With DFT (r2SCAN), we obtain for Mg2Ti2C (P-3m1) a bulk modulus of 84 GPa.